When Cu3FeTi8 (P4/mmm, tetragonal) is calculated with DFT-r2SCAN, the titanium 3d density of states at the Fermi energy per eV per titanium atom is 0.52, the iron 3d density of states at the Fermi energy per eV per iron atom is 0.44 and the copper 3d density of states at the Fermi energy per eV per copper atom is 0.073.
We ran r2SCAN+rVV10 on Zr6CsCI14 (Cmce, orthorhombic) and found that its minimum Zr–C interatomic distance is 2.26 Å, its minimum Zr–I interatomic distance is 2.87 Å and its minimum Cs–I interatomic distance is 3.85 Å.